Within HSE06 on r2SCAN geometries, hexagonal CSi [P6$_3$mc] (6H phase, stretched in the [0001] direction, transverse and shear stresses relaxed) (remark: on a coarse k-mesh that may miss the band edges) is found to have a band gap at the r2SCAN maximum stress of 2.89 eV.